DFT results

At the DFT-r2SCAN level, substitutional nitrogen on the oxygen site in cubic Ba₂NiOsO₆ in Fm3̄m (1 out of 24) shows a lattice constant a of 8.038 Å, a doped-site bond distance d_avg, averaged over the 2 nearest neighbours of 1.920 Å and a relative change in mean atomic volume of 0.081 %.
According to DFT-r2SCAN, substitutional molybdenum on the zirconium site in trigonal Sc₃ZrSn₂N₂ in P3m1 (1 out of 4) has a lattice constant a of 3.270 Å, a cell length c of 14.46 Å, a doped-site bond distance d_avg, averaged over the 3 nearest neighbours of 2.299 Å and a relative change in mean atomic volume of -1.528 %.
According to DFT-r2SCAN, substitutional cadmium on the copper site in khatyrkite (Al₂Cu) (x_Cd = 12.5%) has a lattice constant a of 6.060 Å, a cell length c of 4.899 Å, a doped-site bond distance d_avg, averaged over the 10 nearest neighbours of 2.678 Å and a relative change in mean atomic volume of 4.147 %.
At the DFT-PBEsol level, a (101̄0)-oriented slab of Mg₂Ir₃Sb (film thickness ~8 Å, plane indexed on the ordered lattice) shows a lattice constant a of 4.426 Å, a lattice constant b of 5.402 Å, a mean nearest-neighbour distance of 2.587 Å and a z_max − z_min of the atomic positions of 6.592 Å.
At the DFT-HSE06 level, GaAlS2Se in Cm shows a lattice constant a of 12.46 Å, a lattice constant b of 3.757 Å, a cell length c of 5.519 Å, a crystal density of 3.404 g/cm^3, a mean nearest-neighbour distance of 2.263 Å and a conventional unit-cell parameter β of 115.0 degrees.
According to DFT-r2SCAN, substitutional tantalum on the lanthanum site in T′-La₂CuO₄ (1 out of 10) has a lattice constant a of 3.993 Å, a cell length c of 12.38 Å, a doped-site bond distance d_avg, averaged over the 4 nearest neighbours of 1.987 Å and a relative change in mean atomic volume of -1.944 %.
According to DFT-r2SCAN, substitutional fluorine on the phosphorus site in hexagonal MoP (x_F = 12.5%) has a lattice constant a of 3.188 Å, a cell length c of 3.254 Å, a doped-site bond distance d_avg, averaged over the 6 nearest neighbours of 2.541 Å and a relative change in mean atomic volume of -0.678 %.
At the DFT-r2SCAN level, substitutional tin on the indium site (site 6 of 7) in monoclinic In₇GaAs₆Sb₂ in Pm (1 out of 14) shows a lattice constant a of 10.66 Å, a lattice constant b of 4.408 Å, a cell length c of 10.67 Å, a doped-site bond distance d_avg, averaged over the 4 nearest neighbours of 2.692 Å and a relative change in mean atomic volume of 0.767 %.
At the DFT-r2SCAN level, Ga6As5Sb in P3m1 shows a lattice constant a of 4.050 Å and a cell length c of 20.06 Å.
According to DFT-r2SCAN, C substituting for B in tetragonal Fe2B in I4/mcm (1 in 8) has a lattice constant a of 5.062 Å, a cell length c of 4.268 Å, a doped-site bond distance d_avg, averaged over the 10 nearest neighbours of 2.171 Å and a relative change in mean atomic volume of -0.371 %.
At the DFT-r2SCAN level, tetragonal Ta₃W₂Fe in P4/mmm shows a lattice constant a of 3.189 Å and a cell length c of 9.483 Å.
At the DFT-r2SCAN level, monoclinic Zr₃Nb₂N₅ in C2/m shows a lattice constant a of 10.68 Å, a lattice constant b of 3.193 Å, a cell length c of 7.769 Å, a crystal density of 7.612 g/cm^3, a mean nearest-neighbour distance of 2.225 Å and a conventional unit-cell parameter β of 119.2 degrees.
At the DFT-r2SCAN level, monoclinic La₂PdGe₂ in C2/m shows a lattice constant a of 11.14 Å, a lattice constant b of 4.435 Å and a cell length c of 11.34 Å.
At the DFT-r2SCAN level, substitutional iron on the hafnium site in OII-HfO₂ (1 out of 8) shows a lattice constant a of 5.542 Å, a lattice constant b of 3.357 Å, a cell length c of 6.510 Å, a doped-site bond distance d_avg, averaged over the 9 nearest neighbours of 2.378 Å and a relative change in mean atomic volume of 1.882 %.
According to DFT-r2SCAN, orthorhombic Ti₃AuC in Cmcm has a lattice constant a of 3.115 Å, a lattice constant b of 11.10 Å and a cell length c of 8.425 Å.
At the DFT-HSE06 level, monoclinic Rb₃LiAg₂Bi₂ in Pm (remark: doubtful: the differences between the cells may be largely numerical noise or rounding) shows a lattice constant a of 7.078 Å.
At the DFT-r2SCAN level, substitutional rhodium on the vanadium site in B-V₂O₅ (1 out of 8) shows a lattice constant a of 12.03 Å, a lattice constant b of 4.646 Å, a cell length c of 5.281 Å, a doped-site bond distance d_avg, averaged over the 3 nearest neighbours of 1.906 Å and a relative change in mean atomic volume of 0.795 %.
At the DFT-PBEsol level, Co6AlSi in P4/mmm shows a lattice constant a of 3.633 Å and a cell length c of 6.442 Å.
At the DFT-r2SCAN level, substitutional lutetium on the scandium site (site 1 of 3) in hexagonal MgSc₅ in P6̄m2 (1 out of 20) shows a lattice constant a of 3.311 Å, a cell length c of 15.84 Å, a doped-site bond distance d_avg, averaged over the 12 nearest neighbours of 3.286 Å and a relative change in mean atomic volume of 0.690 %.
According to DFT-r2SCAN, Mo substituting for Hf (13-fold site) in Hf3Cu in P4/mmm (1 in 24) has a lattice constant a of 3.129 Å, a cell length c of 7.854 Å, a doped-site bond distance d_avg, averaged over the 13 nearest neighbours of 3.010 Å and a relative change in mean atomic volume of -1.110 %.
At the DFT-r2SCAN level, substitutional carbon on the nitrogen site (6-fold site) in orthorhombic LaTaN₂O in Pmc2₁ (1 out of 16) shows a lattice constant a of 4.072 Å, a lattice constant b of 5.712 Å, a cell length c of 5.785 Å, a doped-site bond distance d_avg, averaged over the 2 nearest neighbours of 2.061 Å and a relative change in mean atomic volume of 0.901 %.
According to DFT-r2SCAN, Ga substituting for Sn (site 2 of 2) in Pd15AgSn4 in P4/mmm (1 in 8) has a lattice constant a of 4.000 Å, a cell length c of 19.72 Å, a doped-site bond distance d_avg, averaged over the 12 nearest neighbours of 2.789 Å and a relative change in mean atomic volume of -0.855 %.
According to DFT-r2SCAN, hexagonal BaAuSn in P6₃/mmc has a lattice constant a of 4.716 Å and a cell length c of 10.01 Å.
According to DFT-r2SCAN, substitutional titanium on the niobium site (site 1 of 4) in triclinic Nb₂AsP in P1 (1 out of 12) has a lattice constant a of 3.389 Å, a lattice constant b of 6.287 Å, a cell length c of 6.789 Å, a doped-site bond distance d_avg, averaged over the 6 nearest neighbours of 2.567 Å and a relative change in mean atomic volume of -0.159 %.